* beta-AgGaO2, sheared by +3.6% between the [001] and [010] axes: PBEsol median of the optical transition energies 3.983 eV, strain energy per atom 1.024 meV/atom, shear stress 0.678 GPa
* ZrS2 (P63/mmc): MS-PBEl median of the optical transition energies 4.923 eV
* MgLi2SiS4 (No. 121), constrained to the MgLi2SiSe4 lattice: r2SCAN median of the optical transition energies 7.423 eV
* BaZn2As2 (P-3m1): HSE06+BSE median of the optical transition energies 3.045 eV
* Pd2SnS6 (No. 12): LDA median of the optical transition energies 2.053 eV
* Bi2SbS2 (No. 12): r2SCAN median of the optical transition energies 3.006 eV
* anatase TiO2 (No. 141), uniaxially strained by -1.5% along [100]: PBEsol median of the optical transition energies 5.424 eV, strain energy per atom 1.987 meV/atom, stress along the uniaxial loading direction (positive for tension) -3.564 GPa
* Al6NP4As (P3m1), at 2 GPa: r2SCAN median of the optical transition energies 5.452 eV
* Rb2ReCl6 (No. 225): evGW@r2SCAN median of the optical transition energies 12.89 eV
* Ba2Sr4TiO8 (I4/mmm): PBEsol median of the optical transition energies 7.944 eV
* SrSbAsO6 (No. 162): r2SCAN median of the optical transition energies 10.44 eV, energy relative to the P312 ordering 29.36 meV/atom
* PbSe (No. 139): r2SCAN+rVV10 median of the optical transition energies 3.091 eV
* Ba2BiTaO6 (No. 12), uniaxially strained by +1.5% along [001]: G0W0+BSE median of the optical transition energies 6.482 eV
* Y2InGa2N5 (No. 107): PBEsol median of the optical transition energies 4.661 eV
* AgSnTlS3 (Cmcm), -0.8% biaxial strain in the (001) plane: r2SCAN median of the optical transition energies 3.611 eV, strain energy per atom 0.597 meV/atom, ⟨σ∥⟩ (tension positive) -0.454 GPa
* PbTe (P63/mmc), +2% uniaxial strain along [0001]: TASK median of the optical transition energies 3.342 eV
* CdAs2 (I4122), +2% biaxial strain in the (110) plane: mBEEF median of the optical transition energies 3.237 eV, strain energy per atom 4.989 meV/atom, ⟨σ∥⟩ (tension positive) 1.751 GPa
* In3Al3Sb2As4 (P3m1): PBEsol median of the optical transition energies 3.375 eV
* BNH5Br (Cmc21), on the lattice of BNH5Cl: HSE06+BSE median of the optical transition energies 8.506 eV
* Ba3CdO4 (No. 38), constrained to the Ba3PbO4 lattice: PBEsol median of the optical transition energies 6.029 eV
* SrO2 (No. 62), +0.8% (001) biaxial strain: PBEsol median of the optical transition energies 9.617 eV, strain energy per atom 0.516 meV/atom, ⟨σ∥⟩ (tension positive) 0.715 GPa
* Ti4Rh4Sb3As (No. 215): LDA median of the optical transition energies 2.876 eV
* GeTiO3 (P4mm): r2SCAN median of the optical transition energies 6.686 eV
* CaHF (No. 93): DSH median of the optical transition energies 12.32 eV